Computed values

Q: What does r2SCAN+rVV10 give for cubic perovskite SrMnO$_{3}$?
A: The strain at the best simple match to Fe(001) that keeps its symmetry is 6.9 %.

Task: estimate the r2SCAN+rVV10 result for MnBiAsO (P4/nmm).
Answer: strain at the best simple match to Fe(001) that keeps its symmetry 1.2 %